First-principles data

| Crystal | Symmetry | Case | Theory | E$_{surf}$ [J/m²] |
|---|---|---|---|---|
| tetragonal intermetallic Ta$_{2}$Al(1 0 1) slab | I4/mcm, no. 140 | d$_{slab}$ = 5.9 Å | DFT (r2SCAN) | 2.52 |